First-principles data

[r²SCAN] KAcCuO3 (C2/m): minimum copper–oxygen bond distance d_min = 1.92 Å, minimum actinium–oxygen bond distance d_min = 2.52 Å, minimum potassium–oxygen bond distance d_min = 2.76 Å
[r²SCAN] ZrTi2Al5 (I4/mmm): minimum titanium–aluminum bond distance d_min = 2.74 Å, minimum zirconium–aluminum bond distance d_min = 2.83 Å
[r²SCAN] Ni2IrGe (P4/mmm): minimum iridium–germanium bond distance d_min = 2.56 Å, Ni–Ni nearest-neighbor distance = 2.56 Å
[r²SCAN] Au6Zn8In (R-3): minimum gold–zinc bond distance d_min = 2.54 Å, minimum gold–indium bond distance d_min = 2.78 Å
[r²SCAN] BaLaZnRuO6 (P1): minimum ruthenium–oxygen bond distance d_min = 1.94 Å, minimum zinc–oxygen bond distance d_min = 2.07 Å, minimum lanthanum–oxygen bond distance d_min = 2.46 Å, minimum barium–oxygen bond distance d_min = 2.63 Å
[r²SCAN] La5Ga3 (I4/mcm): Ga–Ga nearest-neighbor distance = 2.61 Å, minimum lanthanum–gallium bond distance d_min = 3.25 Å
[r2SCAN+rVV10] RbAuTe4 (C2/c): minimum gold–tellurium bond distance d_min = 2.65 Å, minimum rubidium–tellurium bond distance d_min = 3.64 Å
[r2SCAN+rVV10] C12H26Br2CaN6O8 (P-1): minimum oxygen–hydrogen bond distance d_min = 0.98 Å, minimum nitrogen–hydrogen bond distance d_min = 1.02 Å, minimum carbon–hydrogen bond distance d_min = 1.07 Å, minimum carbon–oxygen bond distance d_min = 1.25 Å, minimum carbon–nitrogen bond distance d_min = 1.32 Å, C–C nearest-neighbor distance = 1.37 Å
[r²SCAN] La3Ag4In2 (C2/m): minimum silver–indium bond distance d_min = 2.82 Å, Ag–Ag nearest-neighbor distance = 2.83 Å, minimum lanthanum–silver bond distance d_min = 3.21 Å
[r²SCAN] Ba2MnN3 (Cmce): minimum manganese–nitrogen bond distance d_min = 1.73 Å, minimum barium–nitrogen bond distance d_min = 2.80 Å
[r²SCAN] Zr4Rh7Ga6 (Im-3m): minimum rhodium–gallium bond distance d_min = 2.55 Å, minimum zirconium–rhodium bond distance d_min = 2.89 Å
[r²SCAN] PdRhO4 (Fdd2): minimum rhodium–oxygen bond distance d_min = 1.94 Å, minimum palladium–oxygen bond distance d_min = 1.99 Å
[r²SCAN] Sr2Pd7 (R-3m): Pd–Pd nearest-neighbor distance = 2.70 Å, minimum strontium–palladium bond distance d_min = 3.11 Å
[r2SCAN+rVV10] Rb2LiInBr6 (Fm-3m): minimum indium–bromine bond distance d_min = 2.67 Å, minimum lithium–bromine bond distance d_min = 2.68 Å, minimum rubidium–bromine bond distance d_min = 3.78 Å
[r²SCAN] lutetium carbodiimide (R32): minimum carbon–nitrogen bond distance d_min = 1.22 Å, minimum lutetium–nitrogen bond distance d_min = 2.27 Å
[r²SCAN] Ir4Zn2GaGe (P4/mmm): minimum iridium–germanium bond distance d_min = 2.60 Å, minimum iridium–zinc bond distance d_min = 2.60 Å, minimum iridium–gallium bond distance d_min = 2.62 Å